Calculated properties

Calculations on GaAlO3 (space group P21) (under uniaxial strain of +0.75% in the [100] direction) with PET-MAD-S 1.6 (machine-learned potential) yield an energy difference ΔE with respect to the unstrained lattice of 0.234 meV atom⁻¹ and a tension-positive uniaxial stress of 0.733 GPa.
With r2SCAN meta-GGA, we obtain for SnSi7 (space group P-43m) ((001) biaxial strain, ε = +1%) an energy difference ΔE with respect to the unstrained lattice of 2.155 meV atom⁻¹ and an average in-plane stress (σ_xx + σ_yy)/2 (tensile > 0) of 1.575 GPa.
Calculations on pseudobrookite MgTi2O5 ((100) biaxial strain, ε = +2%) with PET-OMAD-S (machine-learned potential) yield an energy difference ΔE with respect to the unstrained lattice of 6.923 meV atom⁻¹ and an average in-plane stress (σ_xx + σ_yy)/2 (tensile > 0) of 4.753 GPa.
With PET-OMAD-S (machine-learned potential), we obtain for GeSiO4 (space group Cmmm) (under uniaxial strain of +1.6% in the [100] direction) an energy difference ΔE with respect to the unstrained lattice of 3.234 meV atom⁻¹ and a tension-positive uniaxial stress of 7.293 GPa.
Calculations on ZnGaAlO4 (space group R3m) ([11-20]–[1-100] shear strain: +3.38%) with PET-OMat-S (machine-learned potential) yield an energy difference ΔE with respect to the unstrained lattice of 1.864 meV atom⁻¹ and a σ_shear of 1.624 GPa.
Calculations on Tl2CdGeTe4 (space group I-42m) (under uniaxial strain of +2% in the [001] direction) with DFT (PBE) yield an energy difference ΔE with respect to the unstrained lattice of 1.717 meV atom⁻¹ and a tension-positive uniaxial stress of 0.814 GPa.
Calculations on Cs2ClBr (space group P4/mmm) ((001) biaxial strain, ε = +3.6%) with PET-OMAD-S (machine-learned potential) yield an energy difference ΔE with respect to the unstrained lattice of 10.12 meV atom⁻¹ and an average in-plane stress (σ_xx + σ_yy)/2 (tensile > 0) of 1.201 GPa.
Calculations on Ca2CuO2Cl2 (space group I4/mmm) ((001) biaxial strain, ε = +2%) with PET-OMAD-S (machine-learned potential) yield an energy difference ΔE with respect to the unstrained lattice of 7.364 meV atom⁻¹ and an average in-plane stress (σ_xx + σ_yy)/2 (tensile > 0) of 3.686 GPa.
With optB88-vdW, we obtain for PbBrI (space group R3m) ((0001) biaxial strain, ε = +2.4%) an energy difference ΔE with respect to the unstrained lattice of 3.477 meV atom⁻¹ and an average in-plane stress (σ_xx + σ_yy)/2 (tensile > 0) of 0.559 GPa.
With Vashishta (force field), we obtain for cubic InP (space group F-43m) ((001) biaxial strain, ε_∥ = +2%, ε_⊥ = 0) an energy difference ΔE with respect to the unstrained lattice of 9.459 meV atom⁻¹ and an average in-plane stress (σ_xx + σ_yy)/2 (tensile > 0) of 2.851 GPa.
With PET-OMAD-S+D3(BJ) (machine-learned potential), we obtain for InGa3Se4 (space group P3m1) (under uniaxial strain of +2.4% in the [11-20] direction) an energy difference ΔE with respect to the unstrained lattice of 2.846 meV atom⁻¹ and a tension-positive uniaxial stress of 1.600 GPa.
Calculations on a 2D sheet of Hf2TaSe6 (isotropic in-plane strain of +1.6%) with MACE-MPA-0 (machine-learned potential) yield an energy difference ΔE with respect to the unstrained lattice of 4.276 meV atom⁻¹ and a mean normal membrane stress (tension positive) of 1.046 N/m.
With DFT (PBE), we obtain for In3AlN4 (space group R3m) ((0001) biaxial strain, ε = -0.8%) an energy difference ΔE with respect to the unstrained lattice of 1.729 meV atom⁻¹ and an average in-plane stress (σ_xx + σ_yy)/2 (tensile > 0) of -2.235 GPa.
Calculations on In2CoNiBi2 (space group R3m) (+0.75% uniaxial strain along [0001]) with PET-OMat-S (machine-learned potential) yield an energy difference ΔE with respect to the unstrained lattice of 0.148 meV atom⁻¹ and a tension-positive uniaxial stress of 0.290 GPa.
Calculations on SiGe (space group P3m1) (under uniaxial strain of +2% in the [0001] direction) with PET-OMAD-S (machine-learned potential) yield an energy difference ΔE with respect to the unstrained lattice of 3.601 meV atom⁻¹ and a tension-positive uniaxial stress of 2.665 GPa.
With DFT (PBE), we obtain for RhCo3Si4 (space group R3) ((0001) biaxial strain, ε = +2.4%) an energy difference ΔE with respect to the unstrained lattice of 14.42 meV atom⁻¹ and an average in-plane stress (σ_xx + σ_yy)/2 (tensile > 0) of 8.263 GPa.